Calculated properties

Formula & Symmetry & Functional & Remark & Formation energy [eV per atom] \\
\hline
AlCuNi & #156 & PBEsol & - & -0.1 \\
ordered Sb2S1.5Te1.5 & #12 & LDA & - & -0.2 \\
Co3Ni2Si10 & C2/m & PBE & - & -0.5 \\
TaRu3 & Pm-3m & SCAN & doubtful: it includes the strain energy of another functional's geometry & -0.2 \\
Ti2ZrHfO8 & #119 & r2SCAN & - & -3.5 \\
GeSnO2 & P21/m & MACE-MPA-0 (machine-learned potential) & doubtful: it includes the strain energy of another functional's geometry & -1.3 \\
KLaTiBiO6 & F-43m & MACE-MPA-0 (machine-learned potential) & - & -2.4 \\
ordered Mg0.375Zn0.625S & #6 & PBE & - & -1.0 \\
CuMg5O6 & #65 & PBEsol & - & -2.4 \\
MoNb2Zr2C5 & #166 & PBE & - & -0.6 \\
Ir3CoHf2Si4 & #21 & PBE & - & -0.8 \\
ordered Ta0.5Nb0.5Mn2 & #216 & LDA & doubtful: it includes the strain energy of another functional's geometry & -0.2 \\